Computed values

## trigonal Mg2VI6 (P-31m)
HSE06 results
max abs(m) in V atomic spheres: 2.70 μB